tetragonal Si<sub>3</sub>Sn [P-4m2], -0.8% equibiaxial strain in (001) by MACE-MPA-0 (machine-learned potential) → elastic strain energy 0.926 meV atom⁻¹, mean in-plane normal stress in the tension-positive convention -0.772 GPa